DFT results

crystal & symmetry & method & magnitude of the Mn spin magnetic moment with spin-orbit coupling [μ_B] \\
\hline
RbMnPaN3 & P21/m & r²SCAN & 2.77 \\